DFT results

Crystal	Symmetry	System	Method	Result
Na₂LiSbCl₆	R3	121Sb Mössbauer spectrum	r²SCAN+rVV10	isomer shift (IS) at the Sb site relative to InSb -10.87 mm/s; e²qQ for Sb 0.03 mm/s; EFG tensor eigenvalue V_zz for Sb -0.074 ×10²¹ V/m²; (V_xx − V_yy)/V_zz at the Sb site 0.00
Mn₃Sb(PO₄)₆	R3	121Sb Mössbauer spectrum	r2SCAN	isomer shift (IS) at the Sb site relative to InSb 10.16 mm/s; e²qQ for Sb 0.39 mm/s; EFG tensor eigenvalue V_zz for Sb -0.88 ×10²¹ V/m²; (V_xx − V_yy)/V_zz at the Sb site 0.00
NaGeSbO₅	C2/c	121Sb Mössbauer spectrum	r2SCAN	isomer shift (IS) at the Sb site relative to InSb 8.88 mm/s; e²qQ for Sb 3.30 mm/s; EFG tensor eigenvalue V_zz for Sb -7.53 ×10²¹ V/m²; (V_xx − V_yy)/V_zz at the Sb site 0.56
Zr₅Sb	C2/m	121Sb Mössbauer spectrum	r2SCAN	isomer shift (IS) at the Sb site relative to InSb 2.31 mm/s; e²qQ for Sb 2.22 mm/s; EFG tensor eigenvalue V_zz for Sb -5.07 ×10²¹ V/m²; (V_xx − V_yy)/V_zz at the Sb site 0.33
Co₅SbO₈	C2/c	121Sb Mössbauer spectrum	r2SCAN	isomer shift (IS) at the Sb site relative to InSb 6.79 mm/s; e²qQ for Sb 0.81 mm/s; EFG tensor eigenvalue V_zz for Sb -1.85 ×10²¹ V/m²; (V_xx − V_yy)/V_zz at the Sb site 0.80
KLi₂AcSb₂	P-3m1	121Sb Mössbauer spectrum	r²SCAN+rVV10	isomer shift (IS) at the Sb site relative to InSb 1.52 mm/s; e²qQ for Sb -1.09 mm/s; EFG tensor eigenvalue V_zz for Sb 2.49 ×10²¹ V/m²; (V_xx − V_yy)/V_zz at the Sb site 0.00
half-Heusler TbPtSb	-	121Sb Mössbauer spectrum	r2SCAN	isomer shift (IS) at the Sb site relative to InSb 1.44 mm/s; e²qQ for Sb 0.00 mm/s
Sr₃CrSb₂O₉	P-3m1	121Sb Mössbauer spectrum	r2SCAN	isomer shift (IS) at the Sb site relative to InSb 4.02 mm/s; e²qQ for Sb 0.64 mm/s; EFG tensor eigenvalue V_zz for Sb -1.46 ×10²¹ V/m²; (V_xx − V_yy)/V_zz at the Sb site 0.00